{"compound": "KNbS₃", "space_group": "No. 38", "system": "uniaxial strain ε = -1.2% along [001]", "method": "GGA-PBEsol", "remark": "doubtful: the k-mesh, or the interpolation on it, may be too coarse", "shortest bond length from Nb to its first coordination sphere [Å]": 2.235}